Simulation summary

Compound  Case  Theory  Remark  Result
amorphous oxide with a metal composition of In:Ga:Zn = 3:1:2  O atom (bonded to 2 In and 2 Zn; 2.64 Å from the defect) at an O vacancy (charge +2; the missing O was bonded to 3 In and 1 Zn; nearest metals Zn at 1.9 Å, In at 2.3 Å, In at 2.4 Å, In at 2.6 Å and In at 3.4 Å)  r2SCAN  such values missed their lab check; a learned potential made the glass; includes a lasting rearrangement of the glass  C_Q (e²qQ/h) of ¹⁷O -3.00 MHz; quadrupole asymmetry parameter η 0.74
Mo(110), with half a layer of O in threefold hollows (2×1)  C atom (bonded to H and 2 C; one of 5 alike) of intact adsorbed PhSH, coverage 0.89 per nm²  r²SCAN ΔSCF on r²SCAN+rVV10 geometries  not checked against measurements  core-level C 1s binding-energy shift (relative to C bonded to H and 2 C in gaseous PhSH, 1.39 and 1.39 Å from its heavy neighbours, after adding the adsorbate-free surface's work function) -0.83 eV; initial-state part of the C 1s shift (relative to C bonded to H and 2 C in gaseous PhSH, 1.39 and 1.39 Å from its heavy neighbours, after adding the adsorbate-free surface's work function) 1.18 eV; final-state (screening) part of the C 1s shift (relative to C bonded to H and 2 C in gaseous PhSH, 1.39 and 1.39 Å from its heavy neighbours, after adding the adsorbate-free surface's work function) -2.01 eV
amorphous MoO₃ with 4.1 OH/nm² (model of the native oxide on Mo)  reaction Mo(NMe2)4 → Mo(NMe2)3* + NMe2* (with one of the surface's O pulled off it and onto the Mo; Mo(NMe2)4 = tetrakis(dimethylamido)molybdenum), 1.46 nm² slab cell, gas phase at 10 Pa  transition-state theory on r²SCAN+rVV10  this method missed its lab check on sticking probabilities; from a constrained structure, not a true saddle; its electronic state is in doubt; one patch of a glass that a learned potential made; with estimated vibrations  log10(ν / s⁻¹) of the reaction out of the adsorbed state at 250 °C 12.3; log10 of the rate constant from the adsorbed state in s⁻¹ at 250 °C -6.8
amorphous HfO₂ with 6.7 OH/nm²  reaction O-H* + Hf(MeCp)2Me(OMe) → O-Hf(MeCp)2(OMe)* + CH4 (Hf(MeCp)2Me(OMe) = methoxo(methyl)bis(methylcyclopentadienyl)hafnium) at a full inhibitor layer of butylphosphonic acid (bound by BuPO3H2 + OH* → PC4H10O3* + H2O; 3.3 per nm²), less one molecule per cell,, 1.19 nm² surface unit cell  r²SCAN+rVV10  an unconfirmed saddle; one patch of a glass that a learned potential made  d(H–C) of the reacting pair at the TS 1.32 Å; d(Hf–O) of the reacting pair at the TS 3.68 Å; d(O–H) of the reacting pair at the TS 1.37 Å; d(Hf–C) of the reacting pair at the TS 2.37 Å
superlattice of alternating (111) layers of perovskite SrTiO₃ and CaTiO₃  2 cation planes alternating with 2, at zero stress, P1 space group, pseudo-cubic axes ordered a ≤ b ≤ c  PBEsol  not checked against measurements  a-axis length 3.841 Å; unit-cell dimension b 3.854 Å; c-axis length 3.855 Å; volume per formula unit 57.07 Å3; avg. ∠M–X–M (X = anion linking MX₆ octahedra) 160.8 degrees; largest absolute difference between a cell angle and 90° 0.2 degrees
the sublimation NbOCl3(s) → NbOCl3(g)  chain structure, space group P-421m, 4 formula units per primitive cell  rev-vdW-DF2  this method missed its lab check on differences between like compounds; this functional's sublimation energies depend on the pseudopotentials  sublimation energy excluding zero-point and thermal contributions 120.8 kJ mol⁻¹; ΔH_sub(298 K) 116.7 kJ mol⁻¹
the gas-phase reaction AlH(CH3)F → AlHF + CH3  -  ωB97M(2)//PBE0-D3(BJ)  not checked against measurements  molar enthalpy of reaction at 298 K 353.0 kJ mol⁻¹
bare W(110)  inhibitor layer of hexanethiol (bound by HexSH → C6H13S* + ½ H2), 1.48 nm² cell  optB88-vdW//r²SCAN+rVV10  r2SCAN+rVV10 missed its lab check on layers' densities and losses  reaction energy per added molecule from 4 to 4.7 per nm² -2.50 eV; reaction energy per added molecule from 4.7 to 5.4 per nm² -2.08 eV; reaction energy per added molecule from 5.4 to 6.1 per nm² -2.25 eV; reaction energy per added molecule from 6.1 to 6.7 per nm² 0.46 eV
amorphous oxide with a metal composition of In:Ga:Zn = 3:1:1  O atom (bonded to 2 In and 1 Ga; 3.35 Å from the defect) at an O vacancy (charge +2; the missing O was bonded to 3 In; nearest metals In at 2.6 Å, In at 2.6 Å, In at 2.7 Å, In at 3.1 Å and In at 3.5 Å)  r2SCAN  not checked against measurements; a learned potential made the glass; without the cell's charged background, about 0.2 eV higher per unit of positive charge; with the core hole its sign may differ  initial-state O 1s binding energy relative to the average for oxygen in the defect-free film 0.34 eV; O 1s binding energy shift in the initial-state approximation, relative to the same atom without the defect 0.10 eV
hydrogen-passivated Si(100)-2×1 surface with a single H on every dimer atom  Al atom (in C4H10Al; bonded to 2 C, and to Si of the surface) of the adsorbed product of the step Si-H* + AlEt3 → Si-AlEt2* + C2H6, adsorption density 0.85 nm⁻²  r²SCAN ΔSCF on r²SCAN+rVV10 geometries  its lab check passed, but had no case like this; its calibration, in a metal, may not carry over; the product may have lower forms  Al 2p3/2 XPS peak position on a binding-energy scale zeroed at the adsorbate-free surface's vacuum level and calibrated with one measured line 77.86 eV
gas-phase dissociative ionization e⁻ + BH(NMe3) → BH + NMe3⁺ + 2 e⁻  -  ωB97M-V//ωB97X-D3(BJ)  not checked against measurements; a ground state's spin is unsure  thermochemical threshold at 0 K 8.78 eV
In:AlN (layered hexagonal, held planar, 8.33 cat.% In, full dopant columns along [0001])  supercell of Al₄₄In₄N₄₈, σij = 0 for all components  PBEsol  not checked against measurements  relative energy (wurtzite phase = 0) 254.4 meV per formula unit
reaction of adsorbed TiF₄ with adsorbed AlCl₃ to give adsorbed AlCl₃F and adsorbed TiF₃ on Al-terminated γ-TiAl(110)  -  RPBE//rev-vdW-DF2  this method puts whole depositions too far uphill; may include the slab's own magnetism  ΔrE for separately adsorbed species 0.82 eV
gas-phase dissociative ionization e⁻ + InMe(OH) → In(OH) + CH3⁺ + 2 e⁻  -  PBE0-D3(BJ)//ωB97X-D3(BJ)  not checked against measurements  thermochemical threshold at 0 K 10.68 eV
triply charged cation [In(NH₂OH)(H₂O)₅]³⁺ in water  octahedral, singlet, ligand bound by 1 O on N, protonated at amine N; ligand, in any protonation state: hydroxylamine  B3LYP-D4/C-PCM with 12 explicit outer waters  -  mean bond length from In to the ligand's O on N 2.139 Å; mean In–O(water) bond distance 2.207 Å; number of solute–outer water hydrogen bonds with the solute as donor 12; no. of H-bonds accepted from outer H₂O 2
amorphous InGaZnO₄ (a-InGaZnO₄)  Zn atom (bonded to 5 O; 2.47 Å from the defect) at interstitial H (charge -1; as a hydroxyl; nearest metals Zn at 2.4 Å, Zn at 2.4 Å, Zn at 2.5 Å, In at 2.7 Å and Ga at 2.8 Å)  r2SCAN  such values missed their lab check; a learned potential made the glass; metals trap two of the electrons, and in HSE06 such forms are almost never as stable as charge +1; includes a lasting rearrangement of the glass  C_Q (e²qQ/h) of ⁶⁷Zn 22.3 MHz; quadrupole asymmetry parameter η 0.34
clean Ru(0001)  band of the up-and-down vibration of H bonded to three Ru (one mode per cell) at the reacting site before the step F* + H* → HF (earlier: HF dissociates at a bond to H), 1.0 nm² supercell  rev-vdW-DF2  such values missed their lab check in r2SCAN+rVV10  harmonic wavenumber 1103 cm⁻¹
interstitial Cs in amorphous Si₃N₄  EF = E_CBM − Eg/2  r2SCAN  not checked against measurements; a learned potential made the glass; the guest binds to a flaw of the glass in some cells  energetically favored charge state 1 e
the gas-phase abstraction Ru(EtCp)(dmpd) + CH3 → Ru(cyclo[C(CH2CH2)CHCHCHCH])(dmpd) + CH4  dmpd: 2,4-dimethylpentadienyl  ωB97M-V//ωB97X-D3(BJ)  this method missed its lab check on activation energies  enthalpy of activation at 298 K (doublet pathway, from separated reactants) 53.0 kJ mol⁻¹
amorphous Ga-Zn oxide (Ga:Zn = 5:1)  Ga atom (with a share of the trapped electrons; neighbours O at 1.94, 1.96, 1.96 and 1.98 Å; nearest metal Ga at 2.58 Å; 1.76 Å from the defect) at an O vacancy (charge 0; the missing O was bonded to 2 Ga and 1 Zn; nearest metals Ga at 1.6 Å, Ga at 1.8 Å, Zn at 2.5 Å, Ga at 3.0 Å and Ga at 3.3 Å)  r2SCAN  a learned potential made the glass  s-electron gain inside the atomic sphere vs. the same atom with no defect 0.06
chlorine-terminated Ge(001)-2×1 surface  reaction SiH4(g) + Cl* → H* + SiH3Cl(g) (exchange with a surface group; the two bonds swap partners) at a surface Ge atom, surface cell area 2.56 nm²  transition-state theory on ωB97M-V//r²SCAN+rVV10 with a CCSD(T) cluster correction  not checked against measurements  log10 of the rate in s⁻¹ per unoccupied site for gas-phase reactant at 1 Torr crossing the barrier at 300 °C -7.9; log10 of the rate in s⁻¹ per unoccupied site for gas-phase reactant at 1 Torr crossing the barrier at 400 °C -6.3; log10 of the rate in s⁻¹ per unoccupied site for gas-phase reactant at 1 Torr crossing the barrier at 500 °C -5.0
3C-silicon carbide  Ni_C center, uncharged  HSE06  from a small supercell, whose images affect the defect strongly  on-site force constant of Ni along the softest direction 11.9 eV/Å²; middle eigenvalue of the on-site force-constant matrix of Ni 17.5 eV/Å²; on-site force constant of Ni along the stiffest direction 32.1 eV/Å²
gaseous Ge(NCO)4  name: tetrakis(isocyanato)germane  binary-encounter-Bethe (BEB) theory on Hartree-Fock orbitals with an ωB97M-V threshold  not checked against measurements  electron collisional ionisation rate coefficient in a Maxwellian plasma with kT_e = 2 eV 1.2e-16 m³/s; electron collisional ionisation rate coefficient in a Maxwellian plasma with kT_e = 3 eV 1.4e-15 m³/s; electron collisional ionisation rate coefficient in a Maxwellian plasma with kT_e = 5 eV 1.2e-14 m³/s; electron collisional ionisation rate coefficient in a Maxwellian plasma with kT_e = 10 eV 8.5e-14 m³/s
the gas-phase dissociative electron attachment e⁻ + SnEt2Cl2 → SnEtCl2⁻ + C2H5  -  ωB97M-V//ωB97X-D3(BJ)  not checked against measurements  thermochemical threshold at 0 K -0.37 eV